Calculated properties

Cs₃RbNa₂P₂ in P3m1 was studied in DFT (r2SCAN), where its unit-cell parameter a equals 5.276 angstrom, its lattice parameter c equals 12.57 angstrom, its volumetric mass density equals 3.245 g/cm^3 and its mean distance to the closest neighbouring atom equals 3.327 angstrom.